Calculations on Ge segregated at the Σ5 (310)[001] symmetric tilt grain boundary in fcc Cu (solute coverage of one atom per 0.81 nm²) with r²SCAN (remark: only its sign was checked against measurements) yield a Rice-Wang change in the work of separation per solute atom (negative if embrittling) (solute at its most stable site on either fracture surface) of -0.60 eV and a change in the work of separation per area (solute at its most stable site on either fracture surface) of -0.12 J/m².
With B3LYP-D4/C-PCM, we obtain for the fourth transition state in the aqueous cleavage of the Si-N bond of Si(NH2)3-NHSiH3 (a cluster model of silicon nitride) by water (3 further explicit waters, in pure water, associative path; at this point: Si-N breaks) a Si-N distance (bond to the leaving group) of 2.538 Å and a magnitude of the imaginary frequency of 130 cm-1.
Calculations on SiH3(NMe2) adsorbed on bare anatase TiO2(101) (coverage 0.86 × 10¹⁴ cm⁻², molecular state) with rev-vdW-DF2//r2SCAN+rVV10 (remark: not checked against measurements) yield an adsorption energy (negative if bound) of -1.00 eV.
With HSE06 (relaxed in HSE06), we obtain for molecular O$_{2}$ trapped interstitially in an amorphous In/Ga/Zn oxide, In:Ga:Zn = 3:2:1 (averaged over sites neighbouring voids) (remark: a learned potential made the glass; not checked against measurements, and a related check on crystals missed) a transition level below conduction band (0/-2) of 0.50 eV, a transition level below conduction band (0/-1) of 0.64 eV and a transition level below conduction band (-1/-2) of 0.38 eV.
Calculations on vacancy-trapped oxygen in ruthenium (P6$_{3}$/mmc) (O coordination: 3 Ru, incl. E$_{f}$(vacancy), O source: H$_{2}$O, H$_{2}$ released) with RPBE on rescaled r2SCAN geometries (remark: not checked against measurements) yield a solution energy (without zero-point energy) of 4.07 eV and a solution energy (with zero-point energy from r2SCAN) of 3.86 eV.
With ωB97M-V//ωB97X-D3(BJ), we obtain for the gas-phase dissociative ionization e⁻ + Ge(OH)(Me-amd) → Ge(Me-amd)⁺ + OH + 2 e⁻ (Me-amd: N,N'-dimethylacetamidinato) (remark: not checked against measurements) a thermochemical threshold energy at 0 K of 9.77 eV.
Calculations on a hydrogen–vacancy defect pair (H$_\text{i}$–V$_\text{Si}$) in zinc-blende Si$_{0.5}$Ge$_{0.5}$ (F-43m) (an ordered alloy, charge -1, spin 1, about C3v symmetry, nucleus: Si with 4 Ge at 2.40 Å, 6.14 Å from the atom with the most spin, mean of 3 alike) with PBEsol on HSE06 geometries yield a net spin on the atom (in its Voronoi cell) of 0.012 electrons.
With CCSD(T)//ωB97X-D3(BJ), we obtain for the dissociative attachment process e + ZrI$_{3}$ → I + ZrI$_{2}$⁻ in the gas phase (remark: not checked against measurements; includes a large, rough spin-orbit shift; a ground state's spin is unsure) a thermochemical threshold energy at 0 K of 1.99 eV.
With harmonic transition-state theory on rev-vdW-DF2, we obtain for *Rh(C$_{2}$H$_{5}$)(CO)$_{2}$ + *H → *Rh(CO)$_{2}$ + *C$_{2}$H$_{6}$ on the mixed Al/Rh-terminated RhAl(110) surface (remark: this method missed its lab check on barriers) a log10 of the forward rate constant in s⁻¹ (200 °C, per site at unit coverages) of 6.8, a log10 of the forward rate constant in s⁻¹ (300 °C, per site at unit coverages) of 7.9, a log10 of the forward rate constant in s⁻¹ (400 °C, per site at unit coverages) of 8.6 and a log10 of the backward rate constant in s⁻¹ (300 °C, per site at unit coverages) of 2.4.
With rev-vdW-DF2, we obtain for the elementary step *AlCl → *Al + *Cl on Rh(111) (remark: this method missed its lab check) an activation barrier from the adsorbed reactant of 0.90 eV and an energy of the transition state relative to the gas-phase reactant of -2.43 eV.
With HSE06 on r2SCAN geometries, we obtain for an O atom (of a hydroxyl; neighbours Ga at 1.81 Å (which has 4 O), Zn at 1.96 Å (4 O); H at 1.034 Å; 1.03 Å from the defect) at interstitial H (charge +1; as a hydroxyl; nearest metals Ga at 2.2 Å, Zn at 2.3 Å, Zn at 2.4 Å, In at 3.1 Å and Ga at 3.1 Å) in InGaZnO$_{4}$ (amorphous, low density, 4.75 g/cm³) (remark: such values missed their lab check; a learned potential made the glass; includes a lasting rearrangement of the glass) a quadrupole coupling C_Q of ¹⁷O of 5.14 MHz and a field-gradient asymmetry η of 0.25.
With B2GP-PLYP-D3(BJ)//ωB97X-D3(BJ), we obtain for the gas-phase dissociative electron attachment e⁻ + CF3OH → CF3O⁻ + H (parent molecule: trifluoromethanol) (remark: not checked against measurements) a thermochemical threshold energy at 0 K of 0.47 eV.
With r2SCAN ΔSCF on HSE06 geometries, we obtain for an O atom (bonded to 2 Si at 1.59 to 1.78 Å with an angle of 120°; 2.3 Å from the defect's centre; 5.8 Å into the amorphous SiO2 from the interface) at interstitial H (charge -1; 6.0 Å into the amorphous SiO2 from the interface) in a stack of SiO2 on Si(111) (remark: atoms' shifts narrowly missed their lab check; one small model of the interface) a core-level O 1s binding-energy shift (relative to the same atom without the defect) of -2.54 eV.
With RPBE-D3(0) on r2SCAN+rVV10 geometries, we obtain for one H2O molecule on free-standing monolayer h-BN with a divacancy (remark: r2SCAN+rVV10 missed its lab check on the few such cases measured; bonds of the sheet break open; one such state, which may not be the lowest) an energy relative to the free gas (dissociated and chemisorbed) of -8.41 eV.
Calculations on an N atom (in C8H18MoN2; bonded to C and Mo; one of 2 alike) of the adsorbed product of the step O-H* + O-Mo(NtBu)2(NMe2)* → (O)2Mo(NtBu)2* + HNMe2 (earlier: Mo(NtBu)2(NMe2)2 binds at O-H and loses NMe2 as HNMe2) on a-SiO$_{2}$ (4.1 OH/nm²) (surface concentration Γ = 0.69 nm⁻²) with PBEsol ΔSCF on r2SCAN+rVV10 geometries (remark: not checked against measurements; one small patch, and a learned potential made the glass; the surface is metastable, as it has a lower form; the product may have lower forms) yield a core-level N 1s binding-energy shift (relative to N bonded to C and Mo in gaseous Mo(NtBu)2(NMe2)2) of 1.03 eV.
Calculations on interstitial Pd in PdAl (P213) with RPBE (remark: not checked against measurements) yield an effective formation energy (stoichiometric crystal at 300 °C) of 3.10 eV.